Computed values

Within HSE06 + SOC, electrons in BaPd2Se4 in P21/m is found to have a maximum S²σ/τ at room temperature of 3.9 ×10¹⁰ W/(m K² s), a maximum S²σ/τ at 600 K of 10 ×10¹⁰ W/(m K² s) and a maximum S²σ/τ at 900 K of 17 ×10¹⁰ W/(m K² s).
Within HSE06 + SOC, n-type carriers in Bi$_{2}$Se$_{2}$S in R$\bar{3}$m, no. 166 is found to have a maximum PF/τ at room temperature with a Seebeck coefficient of at least 100 μV/K in magnitude of 1.3 ×10¹⁰ W/(m K² s) and a maximum PF/τ at 600 K with a Seebeck coefficient of at least 100 μV/K in magnitude of 5.2 ×10¹⁰ W/(m K² s).